Simulation summary

At the PBEsol level, AgAuAl2 (P4mm, no. 99) (remark: doubtful: the cell and its end members may not have kept one structure) shows an AuAl–AgAl mixing energy (P4/nmm endmembers as reference) of 6.473 meV/atom.
At the r2SCAN level, AgAu3Al4 (I4mm) (remark: doubtful: the cell and its end members may not have kept one structure) shows an AuAl–AgAl mixing energy (P4/nmm endmembers as reference) of 9.848 meV/atom.